DFT results

Within TM, BiGaTeO6 (P312) is found to have an orientationally averaged effective hole mass (harmonic average) of 0.604 m_e. Within optB88-vdW, Cd3ZnTeSe3 (#8) is found to have an orientationally averaged effective hole mass (harmonic average) of 0.155 m_e. Sr3Bi2 (R-3c) was studied in r²SCAN+SOC (remark: doubtful), where its orientationally averaged effective hole mass (harmonic average) equals 0.264 m_e. Within AK13, AgGaSeS (#7) is found to have an orientationally averaged effective hole mass (harmonic average) of 0.703 m_e.